First-principles data

Task: estimate the GGA-PBEsol result for a slab cut parallel to the (110) plane of La<sub>3</sub>PdZn (about 10 Å thick (on the ordered crystal's own axes), with Ce for the outermost La).
Answer: magnetic moment per atom 0.04 μB per atom

Task: estimate the HSE06 hybrid DFT result for SrPbTi2O6 [C2/m].
Answer: calculated width of the largest electronic gap close to E<sub>F</sub> 3.956 eV and calculated highest occupied to lowest unoccupied eigenvalue gap 3.956 eV
In the lab, Pb0.5Sr0.5TiO3 (alloy) shows an optical gap of 3.55 eV (film).

Task: estimate the r2SCAN meta-GGA result for an aluminum atom occupying a zinc lattice site (Al<sub>Zn</sub>) (site 2 of 3) in Cd<sub>3</sub>Zn<sub>3</sub>S<sub>2</sub>Se<sub>4</sub> [Cm] (1 in 9).
Answer: unit-cell parameter a 15.27 Å, b lattice parameter 4.107 Å, unit cell dimension c 9.872 Å, mean distance between the dopant and its 4 nearest neighbours 2.422 Å and change in average atomic volume 1.271 %

Q: What does r2SCAN meta-GGA give for the neutral hydrogen interstitial (H<sub>i</sub>) in RbBeCl<sub>3</sub> [Cmc2<sub>1</sub>] (30-atom cell)?
A: The displacement d<sub>max</sub> of the most displaced host atom is 0.314 Å.

Q: What does HISS give for BaVO<sub>3</sub>Cl [Pnma]?
A: The calculated width of the largest electronic gap close to E<sub>F</sub> is 4.546 eV and the calculated highest occupied to lowest unoccupied eigenvalue gap is 4.546 eV.

Task: estimate the PET-OMAD-S (machine-learned potential) result for ZrPt<sub>4</sub>Pd [Cmcm].
Answer: formation energy -0.71 eV/atom

Q: What does GGA-PBEsol give for a neutral phosphorus-on-gallium antisite defect (P<sub>Ga</sub>) (next to 4 As) in InGa<sub>4</sub>P<sub>2</sub>As<sub>3</sub> [I-4m2] (50-atom cell, from the pure elements) (remark: doubtful)?
A: The formation energy E<sub>f</sub> is 2.30 eV.

Task: estimate the PET-MAD-S 1.6 (machine-learned potential) result for a neutral Ba vacancy (4-fold site) in Ba5BiAs2 [I4/mcm] (32-atom cell, from the pure elements).
Answer: formation energy E<sub>f</sub> 1.13 eV

Q: What does HSE06 hybrid DFT give for the (11-20) facet of AuAg<sub>4</sub>In [P3m1] (7.4 Å film) (remark: doubtful: it includes the strain energy of another functional's geometry)?
A: The surface energy σ is 0.68 J/m^2.

Q: What does r2SCAN meta-GGA give for the (11-20) facet of TaWCN [P-6m2] (4.4 Å film)?
A: The nearest-neighbor distance averaged over all atoms is 2.086 Å, the separation of the film's two opposite outermost atomic planes is 2.822 Å and the minimum interatomic distance is 2.025 Å.

Q: What does r2SCAN+D3(BJ) give for a gallium atom occupying a selenium lattice site (Ga<sub>Se</sub>) (site 2 of 2) in γ-InSe [R3m] (1 in 14)?
A: The unit-cell parameter a is 4.077 Å, the unit cell dimension c is 24.68 Å, the mean distance between the dopant and its 3 nearest neighbours is 2.613 Å and the change in average atomic volume is -0.120 %.

Q: What does HSE06 hybrid DFT give for Ba substituting for La in LaTi2Rh2 [I4/mmm] (1 in 5)?
A: The DOS near E<sub>F</sub> (about ±0.4 eV) is 0.729 states/eV per atom.

Task: estimate the HISS result for the (11-20) facet of Cd<sub>2</sub>Zn<sub>2</sub>S<sub>3</sub>Se [R3m] (4.0 Å film).
Answer: conduction band minimum below the vacuum level 3.27 eV

Task: estimate the r2SCAN meta-GGA result for a slab cut parallel to the (10-11) plane of Zr<sub>3</sub>O<sub>2</sub> (about 12 Å thick, with Sn for the outermost Zr).
Answer: E<sub>vac</sub> − E<sub>F</sub> 3.69 eV

Q: What does r2SCAN+rVV10 give for a boron atom occupying a carbon lattice site (B<sub>C</sub>) (site 1 of 4) in AgC<sub>6</sub>F<sub>5</sub> [Cmcm] (4.17% B)?
A: The net spin magnetic moment per cell is 1 Bohr magnetons and the maximum local spin moment is 0.135 Bohr magnetons.

Task: estimate the GGA-PBEsol result for a neutral cobalt-on-scandium antisite defect (Co<sub>Sc</sub>) in Sc<sub>2</sub>CoAl<sub>3</sub> [P6<sub>3</sub>/mmc] (36-atom cell) (remark: doubtful).
Answer: net spin magnetic moment per cell 1.43 Bohr magnetons

Task: estimate the HSE06 hybrid DFT result for P substituting for Se in AgAl3As2Se2 [P-4m2] (1 in 8) (remark: doubtful: a missing or small moment may come from starting with too little spin, or none).
Answer: calculated width of the largest electronic gap close to E<sub>F</sub> 1.548 eV, net spin magnetic moment per cell 0.000 Bohr magnetons and maximum local spin moment 0.000 Bohr magnetons

Q: What does SevenNet-0 (machine-learned potential) give for a neutral copper-on-sulfur antisite defect (Cu<sub>S</sub>) (site 1 of 3) in Ba<sub>2</sub>UCu<sub>2</sub>S<sub>5</sub> [C2/m] (30-atom cell, from the pure elements)?
A: The formation energy E<sub>f</sub> is 3.55 eV.

Q: What does MACE-MPA-0 (machine-learned potential) give for the (001) facet of CaMgAuAl [C2/m] (22.7 Å film)?
A: The surface energy σ is 0.82 J/m^2.

Q: What does r2SCAN meta-GGA give for a neutral B interstitial in K2TiRuO6 [Fm-3m] (40-atom cell)?
A: The displacement d<sub>max</sub> of the most displaced host atom is 0.698 Å.

Task: estimate the HSE06 hybrid DFT result for a neutral carbon monovacancy (V<sub>C</sub>) (site 4 of 5) in Hf<sub>2</sub>Zr<sub>2</sub>MoC<sub>5</sub> [R3m] (30-atom cell).
Answer: DOS near E<sub>F</sub> (about ±0.4 eV) 0.170 states/eV per atom

Task: estimate the GGA-PBEsol result for a (110) film of CrMnIrSi (about 8 Å thick, with Nb for the outermost Cr) (remark: doubtful).
Answer: magnetic moment per atom 0.49 μB per atom

Task: estimate the r2SCAN-L result for neutral interstitial oxygen (O<sub>i</sub>) in MnSnSb<sub>2</sub>O<sub>8</sub> [Cmmm] (24-atom cell) (remark: not the ground state).
Answer: DOS near E<sub>F</sub> (about ±0.4 eV) 0.146 states/eV per atom, spin polarization ratio near the Fermi energy 82.05 %, net spin magnetic moment per cell 9.746 Bohr magnetons and maximum local spin moment 4.352 Bohr magnetons

Q: What does GGA-PBEsol give for Mn<sub>2</sub>CoPd<sub>8</sub> [C2/m] (remark: doubtful)?
A: The formation energy is -0.09 eV/atom.